Task: estimate the PBEsol result for orthorhombic Hf1 O4 Zr1 in Cmmm.
Answer: total-energy difference E − E_P4̄m2 30.16 meV per atom

Q: What does BLYP give for trigonal Al1 Ga1 N2 in P3m1 (remark: doubtful: it includes the strain energy of another functional's geometry)?
A: The total-energy difference E − E_P4̄m2 is -2.98 meV per atom.

Q: What does PBE0 give for tetragonal Be1 Te2 Zn1 in I4̄2d (remark: doubtful: it includes the strain energy of another functional's geometry)?
A: The total-energy difference E − E_P4̄m2 is -12.14 meV per atom.

Task: estimate the PBEsol+D3(BJ) result for tetragonal Al1 Ga1 P2 in I4̄2d.
Answer: total-energy difference E − E_P4̄m2 -0.67 meV per atom

Task: estimate the MS2 result for tetragonal Al2 C1 O1 in I4̄2d (remark: doubtful: it includes the strain energy of another functional's geometry).
Answer: total-energy difference E − E_P4̄m2 0.08 meV per atom